According to LAK on r²SCAN geometries, an O atom (bonded to 2 In and 1 Ga; 3.57 Å from the defect) at an O vacancy holding two H (charge 0; as two H on metals; the missing O was bonded to 1 In, 1 Ga and 1 Zn; nearest metals Ga at 2.0 Å, Zn at 2.2 Å, In at 2.2 Å, Ga at 3.0 Å and Zn at 3.7 Å) in amorphous InGaZnO4 of low density (4.75 g/cm³) (remark: such values missed their lab check; a learned potential made the glass) has a C_Q (e²qQ/h) of ¹⁷O of 4.97 MHz.